| crystal | symmetry | case | theory | remark | result |
|---|---|---|---|---|---|
| ZnO (hexagonal, P63mc) with 6.25% Hf occupancy on the Zn site (2.6×10²¹ cm⁻³) | - | periodic array of neutral dopants, at the undoped r2SCAN lattice, site symmetry 3m, no spin-orbit coupling | TASK on r2SCAN geometries | not checked against measurements; another form is close in energy, and other methods may prefer it | number of free electrons per dopant 2 |
| step TiBr$_{4}$* + SiCl$_{3}$* → TiBr$_{3}$* + SiBrCl$_{3}$* on the Si-terminated (210) facet of TiSi (axes b < c < a) | - | - | RPBE//rev-vdW-DF2 | only an estimate, as no saddle converged | activation barrier from the separately adsorbed reactants 1.27 eV |
| α-cristobalite SiO2(101) with 4.9 single silanols per nm² | - | reaction O-TaCl4* + H2 → O-TaHCl3* + HCl (co-reactant's ligand exchange; following O-H* + TaCl5 → O-TaCl4* + HCl; the grafted Ta is bonded to one O and one OH of the surface), 1.63 nm² cell | transition-state theory on r2SCAN+rVV10 | this method missed its lab check on barriers; the products lie above the transition state | log10 of the rate of crossing the barrier in s⁻¹ (from the gas at 1 Torr, per free site, 100 °C) -13.0; log10 of the rate of crossing the barrier in s⁻¹ (from the gas at 1 Torr, per free site, 200 °C) -9.2; log10 of the rate of crossing the barrier in s⁻¹ (from the gas at 1 Torr, per free site, 300 °C) -6.8; log10 of the rate of crossing the barrier in s⁻¹ (from the gas at 1 Torr, per free site, 400 °C) -5.1 |
| B–N bond cleavage in B(NH$_{2}$)$_{2}$–NHB(NH$_{2}$)$_{2}$ (cluster model of BN) by aqueous HF | - | 3 further explicit waters, etchant at 1 mol/L, associative path | ωB97M-V/C-PCM//B3LYP-D4 | this method missed its lab check | Gibbs energy of the reactant complex relative to the separated reactants (25 °C) 22.5 kJ/mol; Gibbs energy of the first transition state relative to the separated reactants (B-F forms, 25 °C) 47.7 kJ/mol; Gibbs energy of the first intermediate relative to the separated reactants (adduct, 25 °C) -9.7 kJ/mol; Gibbs energy of the second intermediate relative to the separated reactants (adduct, 25 °C) 40.5 kJ/mol; Gibbs energy of the third intermediate relative to the separated reactants (adduct, 25 °C) 14.9 kJ/mol; Gibbs energy of the fourth transition state relative to the separated reactants (B-N breaks, 25 °C) 35.3 kJ/mol |
| non-crystalline In–Ga–Zn oxide with [In]:[Ga]:[Zn] = 4:1:1 | - | O atom (bonded to 2 In and 1 Zn at 1.93 to 2.10 Å), defect-free, quenched sample 7 | HSE06 on r2SCAN geometries | such values missed their lab check; a learned potential made the glass | quadrupole coupling C_Q of ¹⁷O 4.94 MHz |
| CH$_{3}$C(CH$_{2}$)CH$_{3}$(ads) on NiAl(100) with Al termination | - | - | r2SCAN+rVV10//rev-vdW-DF2 | the same calculation in rev-vdW-DF2 missed its lab check on binding energies | harmonic free energy of adsorption at 10 Pa (200 °C) -0.40 eV; harmonic free energy of adsorption at 10 Pa (300 °C) -0.14 eV; harmonic free energy of adsorption at 10 Pa (400 °C) 0.13 eV |
| Ti3SiC2 | P63/mmc | Y on Ti's site, the lowest of the inequivalent sites | r2SCAN meta-GGA | not checked against measurements | solution energy (against bulk Y and bulk Ti) 1.65 eV |
| Si(100)-(2×1), with one H on each dimer atom | - | etch step (*Si)2SiI2 + HI(g) → (*Si)SiI3 + *SiH (HI breaking the Si-Si back bond; once the site has reacted with 1 HI), 1.18 nm² cell | transition-state theory on HSE06-D3(BJ)//r2SCAN+rVV10 | r2SCAN+rVV10 missed its lab check on barriers | log10 of the rate of crossing the barrier in s⁻¹ (from the gas at 1 Torr, per free site, 25 °C) -14.7; log10 of the rate of crossing the barrier in s⁻¹ (from the gas at 1 Torr, per free site, 250 °C) -7.2; log10 of the rate of crossing the barrier in s⁻¹ (from the gas at 1 Torr, per free site, 600 °C) -3.0; log10 of the rate constant of crossing the barrier in s⁻¹ (from the adsorbed state, 25 °C) -9.7; log10 of the rate constant of crossing the barrier in s⁻¹ (from the adsorbed state, 250 °C) -0.3; log10 of the rate constant of crossing the barrier in s⁻¹ (from the adsorbed state, 600 °C) 4.7 |
| reaction Cu(CH3)* → Cu* + CH3* on Al/Cu-terminated η2-CuAl(001) (axes b < c < a) | - | - | harmonic transition-state theory on optB88-vdW//rev-vdW-DF2 | the same calculation in rev-vdW-DF2 missed its lab check on barriers | log10 of the forward rate constant in s⁻¹ (200 °C) 7.0; log10 of the forward rate constant in s⁻¹ (300 °C) 8.1; log10 of the forward rate constant in s⁻¹ (400 °C) 8.8; log10 of the backward rate constant in s⁻¹ (300 °C, per site at unit coverages) 7.7 |
| cubic Y2O3 | Ia-3 | Hf on Y's site next to N on O's site, in its lowest form at each charge | HSE06 hybrid DFT | not checked against measurements | relaxation volume (charge 0) -5.6 Å³; slope of the formation energy with tensile biaxial strain in the (001) plane (charge 0, minimum over orientations) 42 meV/%; slope of the formation energy with tensile biaxial strain in the (001) plane (charge 0, maximum over orientations) 59 meV/%; slope of the formation energy with tensile strain under uniaxial stress along [110] (charge 0, minimum over orientations) -5 meV/%; slope of the formation energy with tensile strain under uniaxial stress along [110] (charge 0, maximum over orientations) 39 meV/% |
| amorphous Ga-Zn oxide (Ga:Zn = 1:5) | - | Zn atom (bonded to 4 O; 3.22 Å from the defect) at an O vacancy (charge 0; the missing O was bonded to 1 Ga and 3 Zn; nearest metals Zn at 1.5 Å, Zn at 1.6 Å, Zn at 1.6 Å, Ga at 2.6 Å and Zn at 3.2 Å) | LAK on r2SCAN geometries | such values missed their lab check; a learned potential made the glass | quadrupole coupling C_Q of ⁶⁷Zn 39.4 MHz |
| reaction Ru(EtCp)(dmpd)* → Ru(dmpd)* + (EtCp)* on Ru(10-11) | - | dmpd: 2,4-dimethylpentadienyl | optB88-vdW//rev-vdW-DF2 | this method puts whole depositions too far uphill | reaction energy (each species adsorbed separately) -3.28 eV |